First-principles data

r2SCAN+D3(BJ) predicts that In4AlGaP4As2 in Cm, monoclinic (remark: doubtful: it includes the strain energy of another functional's geometry) has a mixing enthalpy with respect to Cm In2GaP2As and Cm In2AlP2As of -2.863 meV atom⁻¹.